* 2H-MoS2 [P63/mmc], N on S's site next to W on Mo's site, 2H polytype, at the measured lattice, charge -1, Cs symmetry, local vibrational mode: the highest of 4: r2SCAN KE(defect N)/KE(mode) 0.91, fraction of the mode's kinetic energy on a nearby S atom 0.04, kinetic energy distribution (KED) fraction for one tungsten atom 2.00 Å from the defect's nitrogen 0.02, tilt of the defect N atom's oscillation direction away from the c-axis 34 °
* wurtzite GaN [P63mc], Mn on Ga's site next to Si on Ga's site, charge 0, Cs symmetry, local vibrational mode: the 8th highest of 8, in a phonon gap: r2SCAN KE(defect Si)/KE(mode) 0.39, mode kinetic energy fraction on N at 1.74 Å from the defect's Si 0.11, KE(N)/KE(mode) for N at 1.78 Å from defect Si (higher ratio of 2 such atoms) 0.06, mode kinetic energy fraction on N at 1.79 Å from the defect's Si 0.06, kinetic energy distribution (KED) fraction for the more weakly contributing of 2 N atoms located 1.78 Å from the defect Si 0.06, fraction of the mode's kinetic energy on a nearby Mn atom 0.05
* o-HfO2 [No. 29], complex formed by Si substituting for Hf and C substituting for O (Si_Hf–C_O), charge +2, at a 4-fold site of O, C1 symmetry, local vibrational mode: the 3rd highest of 3, shared by the defect's C and Si: r2SCAN (remark: the structure may be metastable in r2SCAN) KE(defect C)/KE(mode) 0.39, mode kinetic energy fraction on O at 1.46 Å from the defect's C 0.24, KE(defect Si)/KE(mode) 0.13, mode kinetic energy fraction on O at 1.68 Å from the defect's Si 0.06, mode kinetic energy fraction on O at 1.56 Å from the defect's C 0.05, mode kinetic energy fraction on O at 1.69 Å from the defect's Si 0.05
* zinc-blende InP, complex formed by O substituting for P and Be substituting for In (O_P–Be_In), charge +2, Cs symmetry, local vibrational mode: the 2nd highest of 8 found about its light atoms: r2SCAN KE(defect Be)/KE(mode) 0.41, kinetic energy distribution (KED) fraction for one phosphorus atom 1.60 Å from the defect's oxygen 0.31, KE(defect O)/KE(mode) 0.28, tilt of the defect Be atom's oscillation direction away from ⟨100⟩ 21 °
* wurtzite ZnO [P63mc], Na on Zn's site next to S on O's site, charge +1, C1 symmetry, local vibrational mode: the highest of 3 found about its light atoms, mainly a stretch of O-S: r2SCAN mode kinetic energy fraction on O at 1.72 Å from the defect's S 0.60, KE(defect S)/KE(mode) 0.28, tilt of the defect S atom's oscillation direction away from the c-axis 88 °
* zinc-blende AlAs [No. 216], complex formed by a H interstitial defect and C substituting for As (H_i–C_As), charge -2, C2v symmetry, local vibrational mode: the 4th highest of 14: r2SCAN KE(defect C)/KE(mode) 0.81, KE(Al)/KE(mode) for Al at 1.79 Å from defect H (higher ratio of 2 such atoms) 0.05, kinetic energy distribution (KED) fraction for the more weakly contributing of 2 Al atoms located 1.79 Å from the defect H 0.05, KE(Al)/KE(mode) for Al at 1.98 Å from defect C (higher ratio of 2 such atoms) 0.04, kinetic energy distribution (KED) fraction for the more weakly contributing of 2 Al atoms located 1.98 Å from the defect C 0.03, tilt of the defect C atom's oscillation direction away from ⟨100⟩ 1 °
* alpha-Ge, complex formed by an O interstitial defect and N at a substitutional site (O_i–N_Ge), at the measured lattice, charge +1, Cs symmetry, local vibrational mode: the 3rd highest of 5, shared by the defect's O and N: r2SCAN KE(defect N)/KE(mode) 0.34, KE(defect O)/KE(mode) 0.32, kinetic energy distribution (KED) fraction for one germanium atom 1.75 Å from the defect's oxygen 0.18, kinetic energy distribution (KED) fraction for one germanium atom 1.81 Å from the defect's oxygen 0.13, tilt of the defect N atom's oscillation direction away from ⟨111⟩ 27 °
* zinc-blende SiGe [F-43m], interstitial F next to interstitial O, an ordered alloy, charge +1, Cs symmetry, local vibrational mode: the 5th highest of 5, in a phonon gap: r2SCAN kinetic energy distribution (KED) fraction for one germanium atom 2.12 Å from the defect's fluorine 0.02, tilt of the defect O atom's oscillation direction away from ⟨100⟩ 27 °
* CuAu-I ordered InGaAs2, complex formed by a vacancy on the In sublattice and Si substituting for In (V_In–Si_In), In and Ga in alternate (001) planes (the real alloy is mostly random), charge -1, Cs symmetry, local vibrational mode: the 3rd highest of 3: r2SCAN KE(defect Si)/KE(mode) 0.81, KE(As)/KE(mode) for As at 2.44 Å from defect Si (higher ratio of 2 such atoms) 0.07, kinetic energy distribution (KED) fraction for the more weakly contributing of 2 As atoms located 2.44 Å from the defect Si 0.07, tilt of the defect Si atom's oscillation direction away from the c-axis 90 °
* cubic Y2O3, complex formed by Si substituting for Y and N substituting for O (Si_Y–N_O), charge +3, C1 symmetry, local vibrational mode: the 2nd highest of 5: r2SCAN KE(defect Si)/KE(mode) 0.46, mode kinetic energy fraction on O at 1.64 Å from the defect's Si 0.36, mode kinetic energy fraction on O at 1.65 Å from the defect's Si 0.15, tilt of the defect Si atom's oscillation direction away from ⟨110⟩ 5 °
* zinc-blende GaAs [No. 216], complex formed by a Li interstitial defect and Cu substituting for Ga (Li_i–Cu_Ga), charge -1, C3v symmetry, local vibrational mode: the highest of 2, mainly a stretch of Cu-Li: r2SCAN KE(defect Li)/KE(mode) 0.88, kinetic energy distribution (KED) fraction for one copper atom 2.40 Å from the defect's lithium 0.07, tilt of the defect Li atom's oscillation direction away from ⟨111⟩ 0 °
* 4H-SiC [No. 186], complex formed by Ti substituting for Si and C on the Si site (Ti_Si–C_Si), 4H polytype, charge -1, C1 symmetry, local vibrational mode: the 5th highest of 5, in a phonon gap: r2SCAN fractional contribution to the mode kinetic energy from one C neighbor 1.70 Å from the defect's C 0.35, fractional contribution to the mode kinetic energy from one C neighbor 1.69 Å from the defect's C 0.22, KE(defect C)/KE(mode) 0.12, fraction of the mode's kinetic energy on a nearby C atom 0.07
* A-type La2O3, complex formed by a H interstitial defect and a vacancy on the La sublattice (H_i–V_La), charge -2, C1 but nearly Cs symmetry, local vibrational mode: the 3rd highest of 3, a bend or wag of H across its bond to O: r2SCAN (remark: may lie within the host's longitudinal optical band) KE(defect H)/KE(mode) 0.48, fractional contribution of a nearby oxygen atom to the kinetic energy of the mode (greater of 2 such contributions) 0.07, fraction of the mode's kinetic energy on a nearby O atom (smaller contribution of 2 such atoms) 0.06, mode kinetic energy fraction on O at 0.97 Å from the defect's H 0.04, tilt of the defect H atom's oscillation direction away from the c-axis 86 °
* tetragonal HfSiO4 [No. 141], complex formed by a vacancy on the Hf sublattice and P substituting for Si (V_Hf–P_Si), charge -3, C2v symmetry, local vibrational mode: the 2nd highest of 2: r2SCAN (remark: may lie within the host's longitudinal optical band) KE(O)/KE(mode) for O at 1.50 Å from defect P (higher ratio of 2 such atoms) 0.32, kinetic energy distribution (KED) fraction for the more weakly contributing of 2 O atoms located 1.50 Å from the defect P 0.31, KE(defect P)/KE(mode) 0.20
* cubic CaF2, complex formed by a H interstitial defect and Na substituting for Ca (H_i–Na_Ca), charge 0, C2v symmetry, local vibrational mode: the 2nd highest of 4, a bend or wag of H across its bonds to F and F: r2SCAN KE(defect H)/KE(mode) 0.98, tilt of the defect H atom's oscillation direction away from ⟨110⟩ 0 °
* zinc-blende CdTe, complex formed by a vacancy on the Cd sublattice and F substituting for Te (V_Cd–F_Te), charge -1, Cs symmetry, local vibrational mode: the highest of 2, an asymmetric Cd-F-Cd stretch: r2SCAN KE(defect F)/KE(mode) 0.94, kinetic energy fraction of the mode localized on the larger contributor of the 2 Cd neighbors at 2.21 Å from the defect F 0.03, squared amplitude of the normalised mass-weighted eigenvector on a Cd atom 2.21 Å from the defect F, smaller of 2 such values 0.03, tilt of the defect F atom's oscillation direction away from ⟨110⟩ 1 °
* beta-Ga2O3 [C2/m], Ti on Ga's site next to interstitial H, charge +1, at a 6-fold site of Ga, C1 symmetry, local vibrational mode: the highest of 2, mainly a stretch of O-H: r2SCAN KE(defect H)/KE(mode) 0.94, mode kinetic energy fraction on O at 0.98 Å from the defect's H 0.06
* α-SnO [P4/nmm], K on Sn's site next to interstitial H, charge 0, C1 but nearly Cs symmetry, local vibrational mode: the 2nd highest of 3, a bend or wag of H across its bond to O: r2SCAN (remark: the structure may be metastable in r2SCAN) KE(defect H)/KE(mode) 0.99, tilt of the defect H atom's oscillation direction away from the c-axis 89 °
* wurtzite AlN [No. 186], complex formed by a N self-interstitial and Sc substituting for Al (N_i–Sc_Al), charge +2, C1 but nearly Cs symmetry, local vibrational mode: the only one, mainly a stretch of N-N: r2SCAN KE(defect N)/KE(mode) 0.50, fraction of the mode's kinetic energy on one N atom 1.19 Å from the defect N atom 0.49, tilt of the defect N atom's oscillation direction away from the c-axis 90 °
* HfZrO4 [No. 7], complex formed by Sc substituting for Hf and N substituting for O (Sc_Hf–N_O), polar orthorhombic phase, Hf and Zr in alternate (001) planes, charge +2, at a 3-fold site of O, C1 symmetry, local vibrational mode: the only one: r2SCAN KE(defect N)/KE(mode) 0.65, mode kinetic energy fraction on O at 1.46 Å from the defect's N 0.20, mode kinetic energy fraction on O at 1.47 Å from the defect's N 0.14
* rhombohedral perovskite LaAlO3, H interstitial defect (H_i), charge -1, Ci symmetry, local vibrational mode: the 3rd highest of 3: r2SCAN KE(defect H)/KE(mode) 0.92, KE(O)/KE(mode) for O at 2.10 Å from defect H (higher ratio of 2 such atoms) 0.03, kinetic energy distribution (KED) fraction for the more weakly contributing of 2 O atoms located 2.10 Å from the defect H 0.03, tilt of the defect H atom's oscillation direction away from the c-axis 72 °
* α-quartz GeO2, complex formed by P substituting for Ge and Al substituting for Ge (P_Ge–Al_Ge), charge 0, C1 symmetry, local vibrational mode: the 11th highest of 12, in a phonon gap: r2SCAN (remark: may lie within the host's longitudinal optical band) KE(O)/KE(mode) for O at 1.73 Å from defect Al (higher ratio of 2 such atoms) 0.19, KE(defect Al)/KE(mode) 0.13, fraction of the mode's kinetic energy on a nearby Ge atom 0.08, kinetic energy distribution (KED) fraction for the more weakly contributing of 2 O atoms located 1.73 Å from the defect Al 0.07, mode kinetic energy fraction on O at 1.50 Å from the defect's P 0.06, mode kinetic energy fraction on O at 1.74 Å from the defect's Al 0.06
* cuprite (Cu2O), complex formed by a H interstitial defect and Na substituting for Cu (H_i–Na_Cu), charge +1, C1 symmetry, local vibrational mode: the 4th highest of 6, mostly of atoms other than the defect's H, in a phonon gap: r2SCAN (remark: the structure may be metastable in r2SCAN) mode kinetic energy fraction on O at 0.98 Å from the defect's H 0.68, KE(defect H)/KE(mode) 0.08, fraction of the mode's kinetic energy on a nearby Cu atom 0.06
* diamond cubic Si [Fd-3m], S on Si's site next to interstitial N, charge 0, Cs symmetry, local vibrational mode: the 3rd highest of 3: r2SCAN (remark: may depend on the cell's size and k-points) kinetic energy distribution (KED) fraction for one silicon atom 1.77 Å from the defect's nitrogen 0.53, kinetic energy distribution (KED) fraction for one silicon atom 1.74 Å from the defect's nitrogen 0.18, kinetic energy distribution (KED) fraction for one silicon atom 1.71 Å from the defect's nitrogen 0.12, KE(defect N)/KE(mode) 0.10